Calculated properties

A neutral vacancy on the I sublattice (VI) (site 3 of 3) in monoclinic Mg2BrI3 (Pm) (24-atom cell, from the pure elements) was studied in r2SCAN+D3(BJ), where its formation enthalpy equals 3.84 eV. A neutral Sb antisite on the As site (SbAs) (site 1 of 2) in rhombohedral Al5PAs2Sb2 (R3m) (70-atom cell, from the pure elements) was studied in PET-OMat-S (machine-learned potential), where its formation enthalpy equals 0.67 eV. A neutral Ca antisite on the Cu site (CaCu) (site 1 of 3) in tetragonal Ca2Cu4GaSi3 (P-4m2) (30-atom cell, from the pure elements) was studied in DFT (PBEsol) (remark: doubtful), where its formation enthalpy equals 2.03 eV. A neutral vacancy on the C sublattice (VC) (site 3 of 3) in monoclinic HfZr4C5 (C2/m) (30-atom cell, from the pure elements) was studied in r2SCAN meta-GGA, where its formation enthalpy equals 1.17 eV.